Simulation summary

rev-vdW-DF2 predicts that an adlayer of C2H5 on Ru(0001) (1.02 nm² cell) has a surface work function at 1.0 adsorbates/nm² of 4.77 eV, a mean Bader charge per adsorbate at 1.0 per nm² of -0.26 e, a surface work function at 2.9 adsorbates/nm² of 4.01 eV, a mean Bader charge per adsorbate at 2.9 per nm² of -0.30 e, a surface work function at 3.9 adsorbates/nm² of 3.75 eV and a mean Bader charge per adsorbate at 3.9 per nm² of -0.31 e. rev-vdW-DF2 predicts that OH overlayer on Ir(111) (in-plane cell area 1.03 nm²) (remark: lies above a mixture of thinner and denser layers in rev-vdW-DF2) has a surface work function at 5.8 adsorbates/nm² of 5.67 eV, a mean Bader charge per adsorbate at 5.8 per nm² of -0.40 e, a surface work function at 7.8 adsorbates/nm² of 5.58 eV, a mean Bader charge per adsorbate at 7.8 per nm² of -0.39 e, a surface work function at 11.6 adsorbates/nm² of 5.81 eV and a mean Bader charge per adsorbate at 11.6 per nm² of -0.37 e. PBEsol on rescaled r2SCAN geometries predicts that a freestanding 1.36 nm thick membrane with (110) surface orientation, made of tungsten silicide in I4/mmm (thickness of 6 atomic planes) (remark: this method missed its lab check on elements' work functions) has a WF of 4.38 eV. rev-vdW-DF2 predicts that adsorbed CH₃C on the Ni/Si-terminated (111) surface of NiSi (in-plane cell area 1.16 nm²) has a surface work function at 0.9 adsorbates/nm² of 4.70 eV, a mean Bader charge per adsorbate at 0.9 per nm² of -1.61 e, a surface work function at 3.5 adsorbates/nm² of 4.16 eV, a mean Bader charge per adsorbate at 3.5 per nm² of -1.61 e, a surface work function at 5.2 adsorbates/nm² of 3.90 eV and a mean Bader charge per adsorbate at 5.2 per nm² of -1.61 e. r2SCAN predicts that a freestanding 0.75 nm thick membrane with (110) surface orientation, made of cobalt disilicide in Fm3̄m (4-atomic-layer slab, ordered F adsorption on the top side at a coverage of 5 × 10¹⁴ atoms/cm²) (remark: this method missed its lab check on elements' work functions) has a work function Φ averaged over both faces of 5.35 eV. r2SCAN+rVV10 gives a full inhibitor layer of octylphosphonic acid (bound by OctPO3H2 → PC8H18O3* + ½ H2) on bare Mo(110) (1.54 nm² cell, 5.9 molecules per nm²) a surface work function of 2.55 eV. r2SCAN+rVV10 gives a single W adatom on free-standing graphene containing a reconstructed V2(555-777) divacancy (adatom binding site, substrate supercell of 70 atoms) a vacuum level on the atom's side minus Fermi level of 4.42 eV. PBEsol on rescaled r2SCAN geometries predicts that a freestanding 1.24 nm thick membrane with (100) surface orientation, made of gold in Fm3̄m (thickness of 6 atomic planes) (remark: this method missed its lab check on elements' work functions) has a WF of 5.19 eV. r2SCAN+rVV10 predicts that pseudomorphic rhenium on a single layer of WS₂ (film thickness of 2 monolayers) has a workfunction of 4.86 eV, a shortest interfacial bond length to substrate S of 2.44 Å, a Bader atomic charge averaged over the first layer of 0.20 e, an absolute Hirshfeld spin moment per atom of the top layer of 0.00 μ_B and an Ed − EF of the surface layer of -1.29 eV. RPBE//r2SCAN+rVV10 predicts that initially bare TiN(100), after replacing 5.6 N per nm² by 2 O each (0.71 nm² cell) (remark: a rebuilt layer, which a real surface needn't reach) has a work function (WF) of 4.20 eV and a Δφ vs. the unmodified surface of 1.57 eV. rev-vdW-DF2 predicts that OH overlayer on Rh(111) (in-plane cell area 1.01 nm²) (remark: lies above a mixture of thinner and denser layers in rev-vdW-DF2) has a surface work function at 6.0 adsorbates/nm² of 5.08 eV, a mean Bader charge per adsorbate at 6.0 per nm² of -0.42 e, a surface work function at 9.9 adsorbates/nm² of 5.42 eV, a mean Bader charge per adsorbate at 9.9 per nm² of -0.41 e, a surface work function at 14.9 adsorbates/nm² of 5.13 eV and a mean Bader charge per adsorbate at 14.9 per nm² of -0.39 e. PBEsol on rescaled r2SCAN geometries predicts that a freestanding 1.02 nm thick membrane with (100) surface orientation, made of scandium trialuminide in Pm3̄m (5 atomic planes, Al termination on each side, ordered O adsorption on the top surface at 6 atoms nm⁻²) (remark: this method missed its lab check on elements' work functions) has a work function Φ averaged over both faces of 4.68 eV. rev-vdW-DF2 gives an adlayer of SiCl on Si-terminated TiSi(210) (axes b < c < a) (0.97 nm² cell) a surface work function at 1.0 adsorbates/nm² of 4.72 eV, a mean Bader charge per adsorbate at 1.0 per nm² of -0.45 e, a surface work function at 2.1 adsorbates/nm² of 4.77 eV, a mean Bader charge per adsorbate at 2.1 per nm² of -0.37 e, a surface work function at 4.1 adsorbates/nm² of 5.02 eV and a mean Bader charge per adsorbate at 4.1 per nm² of -0.35 e. r2SCAN gives a free-standing wire, 1.53 nm across and running along [21̄1̄0], of osmium in P6₃/mmc (36-atom repeat unit) (remark: this method missed its lab check on elements' work functions) a WF of 5.07 eV. rev-vdW-DF2 gives SiH₃-covered Si-terminated C54-TiSi₂(111) (in-plane cell area 1.36 nm²) (remark: the surface itself rearranges; lies above a mixture of thinner and denser layers in rev-vdW-DF2) a surface work function at 7.3 adsorbates/nm² of 4.49 eV and a mean Bader charge per adsorbate at 7.3 per nm² of -0.15 e. RPBE on rescaled r2SCAN geometries predicts that a freestanding 0.83 nm thick membrane with (111) surface orientation, made of copper in Fm3̄m (thickness of 4 atomic planes) (remark: this method missed its lab check on elements' work functions) has a WF of 4.55 eV.